formula & symmetry & method & result & lab value \\
\hline
trigonal In2Ag5O6 & P-31m, #162 & DFT (r2SCAN) & rigidity modulus 20.3 GPa; Young's modulus E 57.9 GPa; Poisson's ratio 0.42; mass density 7.82 g/cm³; inverse volume compressibility 124 GPa; universal anisotropy index (5G_V/G_R + K_V/K_R − 6) 3.2 & - \\
Ta14NbSn & Cmmm & DFT (r2SCAN) & imaginary part of the interband dielectric function at 0.5 eV 109; imaginary part of the interband dielectric function at 0.75 eV 53; imaginary part of the interband dielectric function at 1 eV 40; imaginary part of the interband dielectric function at 1.25 eV 28; imaginary part of the interband dielectric function at 1.5 eV 22; imaginary part of the interband dielectric function at 2 eV 15 & - \\
tetragonal Cd2BiNaO4 & I-4m2, #119 & DFT (r2SCAN) & average net Bader charge per Na atom 0.86 e; average net Bader charge per Bi atom 1.84 e; average net Bader charge per Cd atom 1.23 e; average net Bader charge per O atom -1.29 e & - \\
orthorhombic Pd2LaGe & Pnma, #62 & DFT (r2SCAN) & La 5d partial density of states at the Fermi level per eV per La atom 0.51; La 4f partial density of states at the Fermi level per eV per La atom 0.057; Pd 4d partial density of states at the Fermi level per eV per Pd atom 0.19; Ge 4s partial density of states at the Fermi level per eV per Ge atom 0.020; Ge 4p partial density of states at the Fermi level per eV per Ge atom 0.45 & - \\
tetragonal In3NbZr4 & I4/mcm, #140 & DFT (r2SCAN) & formation energy -0.3 eV per atom & - \\
orthorhombic Al2Au3Cu3 & Pmmm, #47 & DFT (r2SCAN) & elastic tensor component C11 211 GPa; elastic tensor component C12 96.0 GPa; elastic tensor component C13 151 GPa; elastic tensor component C22 208 GPa; elastic tensor component C23 148 GPa; elastic tensor component C33 159 GPa & - \\
triclinic Na4Si2S5 & P-1, #2 & DFT (r2SCAN) & energy spacing of the two uppermost valence bands 0.23 eV & - \\
hexagonal SnNaP & P6_3mc, #186 & r²SCAN+rVV10 & principal EFG component V_zz at the Na site 0.00 ×10²¹ V/m²; principal EFG component V_zz at the Sn site -17.3 ×10²¹ V/m²; η_Q(Sn) 0.00; principal EFG component V_zz at the P site -2.39 ×10²¹ V/m²; η_Q(P) 0.00 & - \\
rhombohedral ScFeSr3O6 & R-3c, #167 & r²SCAN+U shifted to the HSE06 gap & real part of the refractive index at 589 nm with the electric field perpendicular to c 1.97; n (E ∥ c, λ = 589 nm) 2.09 & - \\
BaYAgTe2Se & C2/m & r²SCAN+rVV10 & minimum Ag–Se interatomic distance 2.68 Å; minimum Ag–Te interatomic distance 2.75 Å; minimum Y–Se interatomic distance 2.95 Å; minimum Y–Te interatomic distance 3.09 Å; minimum Ba–Se interatomic distance 3.39 Å & - \\
trigonal PuNaRbF6 & P-31c, #163 & DFT (r2SCAN) & calculated minimum vertical gap between the valence and conduction bands 1.51 eV; calculated band gap in the presence of spin-orbit coupling 1.28 eV & - \\
hexagonal yttrium oxysulfide & P6_3/mmc, #194 & DFT (r2SCAN) & E_above_hull 12 meV per atom; crystal binding energy relative to isolated atoms 6.88 eV per atom; mass density 4.86 g/cm³ & Y2O2S (trigonal, P-3m1): density = 4.86 g/cm³ (293 K) \\
monoclinic Co6Zn2Sr12O25 & C2/m, #12 & r²SCAN+U & mean atomic volume 13 Å³ per atom & - \\
monoclinic CrSr2F8 & C2/m, #12 & r²SCAN+U & saturation magnetisation μ_0M_s 0.14 T & - \\
monoclinic RhTiSi & P2_1/m, #11 & DFT (r2SCAN) & average net Bader charge per Ti atom 1.46 e; average net Bader charge per Rh atom -1.22 e; average net Bader charge per Si atom -0.24 e & - \\
ErFe6Ga6 & Immm & DFT (r2SCAN) & mean atomic volume 14 Å³ per atom & - \\